{"compound": "α-cristobalite SiO2(101) with 4.9 Q³ silanols/nm²", "system": "C atom (in C6H17HfN2; bonded to 3 H and C; one of 2 alike) of the adsorbed product of the step O-Hf(NEtMe)3* + H2 → O-HfH(NEtMe)2* + HNEtMe (earlier: Hf(NEtMe)4 binds at O-H and loses NEtMe as HNEtMe), coverage 0.61 per nm²", "method": "HSE06 ΔSCF on r2SCAN+rVV10 geometries", "remark": "not checked against measurements; the product may have lower forms", "C 1s core-level shift (CLS) relative to the C atom with 3 H and one C as nearest neighbors in the free Hf(NEtMe)4 molecule [eV]": -0.37}